Simulation summary

Au5SnSi [P4/mmm]; r²SCAN; shear modulus: 15.9 GPa; Young's modulus: 45.6 GPa; Poisson ratio: 0.44; density: 14.5 g/cm³; hydrostatic bulk modulus: 118 GPa; universal anisotropy index: 0.51
quadruple perovskite Mn4Cu3LaO12; r2SCAN+U; shear modulus: 105 GPa; Young's modulus: 270 GPa; Poisson ratio: 0.29; density: 6.28 g/cm³; hydrostatic bulk modulus: 211 GPa; universal anisotropy index: 0.03
Zn3CuPt [C2/c, no. 15]; r²SCAN; shear modulus: 42.4 GPa; Young's modulus: 116 GPa; Poisson ratio: 0.37; density: 11.2 g/cm³; hydrostatic bulk modulus: 148 GPa; universal anisotropy index: 2.6
RhNiTe4 [P2/m, no. 10]; r2SCAN+rVV10; shear modulus: 27.2 GPa; Young's modulus: 70.4 GPa; Poisson ratio: 0.29; density: 7.95 g/cm³; hydrostatic bulk modulus: 50.8 GPa; universal anisotropy index: 1.2